Calculated properties

Crystal; Space group; Case; Theory; Remark; Result
the reaction Al(C2H5)3I* → Al(C2H5)3* + I* on Al-terminated D023-ZrAl3(110); -; -; harmonic transition-state theory on rev-vdW-DF2; "this method missed its lab check on barriers; only an estimate, as no saddle converged"; "log10 of the forward rate constant in s⁻¹ (200 °C) 5.1; log10 of the forward rate constant in s⁻¹ (300 °C) 6.4; log10 of the forward rate constant in s⁻¹ (400 °C) 7.3; log10 of the backward rate constant in s⁻¹ (300 °C, per site at unit coverages) 3.0"
reaction [Hf(OH)2(H2O)6]²⁺ + C7H6O3 ⇌ [Hf(C7H4O3)(H2O)6]²⁺ + 2 H2O in aqueous solution; -; ligand, in any protonation state: salicylate; r2SCAN-D4/SMD//B3LYP-D4 with 12 explicit outer waters; not checked against measurements, and ωB97M-V/SMD's mean absolute error on binding constants is 2.5 log units; log10 of the equilibrium constant at 25 °C 8.6
unsupported w-GaN(0001) film (P6_3mc, 6 cation layers); -; (2×2) cell, NH2⁻(ads) on the (+) face, H⁺(ads) on the (−) face, 2 of each per 35 Å²; r2SCAN+rVV10; not checked against measurements; "mean cation Bader charge in cation layer 1 (counted from the polarization's positive face) 1.59 e; mean cation Bader charge in cation layer 2 (counted from the polarization's positive face) 1.61 e; mean cation Bader charge in cation layer 3 (counted from the polarization's positive face) 1.63 e; mean cation Bader charge in cation layer 4 (counted from the polarization's positive face) 1.63 e; mean cation Bader charge in cation layer 5 (counted from the polarization's positive face) 1.63 e; mean cation Bader charge in cation layer 6 (counted from the polarization's positive face) 1.64 e"
interfacial diffusion of Al at the Cu(111)/Mo(110) coincidence interface; -; commensurate 10:8 supercell, rotated 5.3°, with Mo strained 0.3%/-1.7%; DFT-PBEsol; "the same calculation in r2SCAN missed its lab check; an idealized interface"; "activation energy including any defect formation (along [-101]) 1.90 eV; activation energy including any defect formation (along [1-21]) 1.88 eV; activation energy in the easiest direction minus the bulk's -0.10 eV; activation energy in the easiest direction minus the bulk's, plus the segregation energy -0.28 eV"
4H-carborundum; -; N–Ga defect pair (NC–GaSi), 4H polytype, charge 0, on the Si site with 4 C at 1.89 to 1.90 Å and the C site with 4 Si at 1.88 to 1.90 Å, atom: N with 3 Si at 1.85 Å and 1 Ga at 2.09 Å, part of the defect; PBEsol ΔSCF on r2SCAN geometries; such values missed their lab check; core-level N 1s binding-energy shift (relative to N on C's site at charge +1) -0.88 eV
tungstia; P21/c, No. 14; substitutional N on the O site (NO), 2-fold W-coordinated 4e site, d_avg = 1.97 Å, growth conditions minimizing the formation energy, μ_N = -1.03 eV and μ_O = -2.3 eV with the elemental references set to zero; r2SCAN with HSE06 band edges; not checked against measurements; "formation energy with Fermi level at valence band top (charge +7) -5.46 eV; formation energy with Fermi level at valence band top (charge +3) -1.99 eV; formation energy with Fermi level at valence band top (charge +2) -0.34 eV; formation energy with Fermi level at valence band top (charge +1) 1.62 eV; formation energy with Fermi level at valence band top (charge 0) 3.23 eV; formation energy with Fermi level at valence band top (charge -1) 4.75 eV"
H loss from adsorbed SiH3CH3 to give SiH2CH3* and H* on the Ni/Si termination of NiSi(111) after preadsorption of 5.2 CH3/nm²; -; surface cell area 1.16 nm²; harmonic transition-state theory on r2SCAN+rVV10//rev-vdW-DF2; "the same calculation in rev-vdW-DF2 missed its lab check on clean surfaces' barriers; any barrier to entering the layer is left out; DFT didn't follow the whole path"; log10 of the reaction probability per collision from the gas (300 °C, if the layer doesn't block it) -5.8
the reaction Si2Cl6* → 2 SiCl3* on Si-terminated NiSi2(111) precovered with 15.6 Si per nm²; -; 1.15 nm² cell; RPBE//rev-vdW-DF2; "a lower path, on which other bonds change too, may exist; only an estimate, as no saddle converged; the clean surface's value is doubtful; further bonds break past the saddle; it binds differently on the clean surface"; energy of the transition state less that on the clean surface, both relative to the gas 1.44 eV
AlI4(ads) → AlI3(ads) + I(ads) on Al/Cu-terminated θ-CuAl2(101); -; -; harmonic transition-state theory on optB88-vdW//rev-vdW-DF2; the same calculation in rev-vdW-DF2 missed its lab check on barriers; "log10 of the forward rate constant in s⁻¹ (200 °C) 8.9; log10 of the forward rate constant in s⁻¹ (300 °C) 9.5; log10 of the forward rate constant in s⁻¹ (400 °C) 10.0; log10 of the backward rate constant in s⁻¹ (300 °C, per site at unit coverages) 1.7"
α-cristobalite SiO2(101) surface with 4.9 single silanol groups per nm²; -; "band of the Si-O stretch of OH bonded to Si (the lower in wavenumber of 2 such; one mode per cell) at the reacting site after the step O-SiMe3* + ZnEt2 → O-ZnEt* + SiMe3Et (earlier: SiMe3(NMe2) binds at O-H and loses NMe2 as HNMe2), cell area 1.6 nm²"; DFT-PBEsol; the product may have lower forms; mean length of the stretching bonds 1.648 Å
amorphous phase of In-Ga-Zn-O with 4:1:1 cation stoichiometry; -; "O atom (bonded to 1 In, 1 Ga and 2 Zn; 3.20 Å from the defect) at an O vacancy holding one H (charge -1; as H on metal; the missing O was bonded to 2 In, 1 Ga and 1 Zn; nearest metals Zn at 2.0 Å, In at 2.2 Å, In at 2.3 Å, Ga at 2.5 Å and Ga at 3.3 Å)"; DFT-r2SCAN; "such values missed their lab check; a learned potential made the glass; it may ionize in a larger cell; metals trap two of the electrons, and in HSE06 such forms are almost never as stable as charge +1; the sign means little, as η is near 1"; "quadrupole coupling C_Q of ¹⁷O 2.37 MHz; field-gradient asymmetry η 0.99"
one Ga atom on suspended single-layer h-BN with a 21.8° tilt GB made of 5-7 rings, N-N bonded; -; -; HSE06+rVV10 on r2SCAN+rVV10 geometries; not checked against measurements; "barrier to pass through the sheet from where it lands (from above) 2.74 eV; barrier to pass through the sheet from where it lands (from below) 2.75 eV"
In-Zn-O in the amorphous phase (In:Zn at. ratio 2:1); -; "In atom (neighbours O at 2.14, 2.18, 2.19, 2.20, 2.26 and 2.28 Å; nearest metal In at 2.95 Å), defect-free quenched configuration #6"; LAK ΔSCF on r2SCAN geometries; "not checked against measurements; a learned potential made the glass"; core-level In 3d binding-energy shift (relative to its element's mean in the defect-free film) -0.14 eV
monoclinic ZrO2; P21/c; Pt on Zr's site, net spin 0 μB at charge -2 and 1 μB at charge -3; HSE06 + one-dimensional multiphonon theory; "one charge is never the lowest (negative U); other routes probably dominate; such values missed their lab check badly, and real capture can be far faster"; "direct multiphonon capture cross-section at 300 K (electron capture at charge -2) 8.2e-24 cm²; direct multiphonon capture cross-section at 450 K (electron capture at charge -2) 2.5e-22 cm²; direct multiphonon capture coefficient at 300 K (electron capture at charge -2) 5.5e-17 cm³/s; activation energy of the capture cross-section near 300 K (electron capture at charge -2) 0.24 eV"
β-Si3N4(0001) with 6.0 NH2 and 6.0 NH per nm²; -; "band of the C-C stretch of CH bonded to two C and Ru (mixed with the bend of CH bonded to two C and Ru; the higher in wavenumber of 2 such; 2 modes per cell) at the reacting site after the step N-H* + RuCp2 → N-Ru(C5H5)* + CpH, 1.5 nm² cell"; rev-vdW-DF2; "not checked against measurements; the product may have lower forms"; infrared intensity (per cell, field normal to the surface) 1.0 km/mol
decomposition of surface-bound IrF6 to surface-bound IrF5 and F on Si-terminated IrSi(011) (b < a < c) bearing an I precoverage of 7.6 per nm²; -; surface cell area 1.57 nm²; harmonic transition-state theory on RPBE//rev-vdW-DF2; "the layer rearranges into a higher form than its reference, and a lower one may exist; may be too fast, as any rise to the separated fragments isn't counted"; "log10 of the forward rate constant in s⁻¹ (200 °C) 11.4; log10 of the forward rate constant in s⁻¹ (300 °C) 11.6; log10 of the forward rate constant in s⁻¹ (400 °C) 11.7"